Simulation summary

With evGW0@PBEsol, we obtain for BiHg6Ag2SbO12 in R-3, No. 148 a calculated bandgap of 1.62 eV.
With rev-vdW-DF2, we obtain for AgZr4 in I4/mmm, No. 139 a calculated bandgap of 0.00 eV.
With HSE06 hybrid DFT, we obtain for Co4TaNbTi2Si4 in Pmm2, No. 25 a calculated bandgap of 0.00 eV.
With r2SCAN meta-GGA, we obtain for a SnHgTl2Te4(100) slab in I-42m, No. 121 (t_film = 12.6 Å) a calculated bandgap of 0.88 eV.